Computed values

Crystal	Symmetry	System	Theory	Remark	Result
rhombohedral Al$_{2}$PAs	R3m	under uniaxial strain of +1.5% in the [0001] direction	GFN1-xTB (tight binding)	-	E$_{strain}$ 1.658 meV per atom; uniaxial normal stress (compression negative) 1.645 GPa
monoclinic Rh$_{2}$Ag$_{3}$LiO$_{6}$	C2/m	+4.5% axial strain along [001] at fixed cross-section	DFT (PBE)	doubtful	E$_{strain}$ 18.64 meV per atom
wurtzite ZnO	P63mc	+0.75% biaxial strain in the (0001) plane	SevenNet-0 (machine-learned potential)	-	E$_{strain}$ 0.906 meV per atom; average in-plane stress (tensile positive) 1.552 GPa
monoclinic MoWZr$_{2}$N$_{4}$	Cm	(001) biaxial strain, ε = -0.5%	PET-OMAD-S (machine-learned potential)	-	E$_{strain}$ 1.010 meV per atom; average in-plane stress (tensile positive) -2.929 GPa
zinc-blende SiGe	-	shear strain of +3.38% between the [110] and [001] directions	revPBE	-	E$_{strain}$ 5.301 meV per atom; shear stress τ 2.261 GPa
rhombohedral NiCoSi$_{4}$	R$\bar{3}$m	+1% equibiaxial strain in (10$\bar{1}$0), other strain components zero	GFN1-xTB (tight binding)	-	E$_{strain}$ 2.506 meV per atom; average in-plane stress (tensile positive) 2.594 GPa
SnGeN2	Ima2	-0.75% biaxial strain in the (001) plane	PET-OMAD-S (machine-learned potential)	-	E$_{strain}$ 1.165 meV per atom; average in-plane stress (tensile positive) -1.823 GPa
InAl5P2As4	Pmm2	+1.2% biaxial strain in the (010) plane	PET-OMat-S (machine-learned potential)	-	E$_{strain}$ 2.914 meV per atom; average in-plane stress (tensile positive) 1.655 GPa
hexagonal Zn$_{3}$LuPAs$_{2}$	P$\bar{6}$m2	under uniaxial strain of +0.5% in the [0001] direction	PBEsol+U	-	E$_{strain}$ 0.303 meV per atom; uniaxial normal stress (compression negative) 0.824 GPa
SiO2	P6422	-0.8% biaxial strain in the (0001) plane	DFT (r2SCAN)	-	E$_{strain}$ 0.839 meV per atom; average in-plane stress (tensile positive) -1.222 GPa
tetragonal ZrHfO$_{4}$	P$\bar{4}$m2	under uniaxial strain of +2% in the [110] direction	vdW-DF2	-	E$_{strain}$ 5.414 meV per atom; uniaxial normal stress (compression negative) 7.131 GPa
WMoSe2Te2	P-6m2	-1.2% biaxial strain in the (0001) plane	DFT-LDA	-	E$_{strain}$ 4.188 meV per atom; average in-plane stress (tensile positive) -2.578 GPa
orthorhombic Al$_{4}$Ag$_{2}$NbMo	Pmm2	(100) biaxial strain, ε = -1.6%	PET-MAD-S 1.6 (machine-learned potential)	-	E$_{strain}$ 5.520 meV per atom; average in-plane stress (tensile positive) -3.623 GPa
ScAlO3	R3c	+2% biaxial strain in the (0001) plane	MACE-MPA-0 (machine-learned potential)	-	E$_{strain}$ 11.19 meV per atom; average in-plane stress (tensile positive) 8.769 GPa
B1 SrTe	-	(001) biaxial strain, ε = -1.5%	SevenNet-0 (machine-learned potential)	-	E$_{strain}$ 3.828 meV per atom; average in-plane stress (tensile positive) -1.129 GPa
tetragonal Al$_{6}$ZnHg	P4/mmm	(110) biaxial strain, ε = -1.2%	DFT (PBEsol)	doubtful	E$_{strain}$ 2.556 meV per atom